First-principles data

Formula  Symmetry  Case  Functional  EA [eV]
AuCs<sub>2</sub>H<sub>5</sub>(100)  I4mm  t<sub>film</sub> = 6.2 Å  DFT-r2SCAN  1.0